First-principles data

- polar orthorhombic (Pca21) Hf0.5Zr0.5O2 with Ge on 6.25% of the cation sites, (111) film at +2% biaxial strain, one quasi-random Hf15Zr15Ge2O64 cell, uniform polarization reversal with oxygen crossing the cation planes, through Pbcm: LDA (remark: the same calculation in r2SCAN+rVV10 missed its lab check; real films switch at far lower fields) Ec,int from the path's maximum slope, forward direction 20.9 MV/cm, backward intrinsic coercive field (maximum-slope estimate from the switching path) 18.6 MV/cm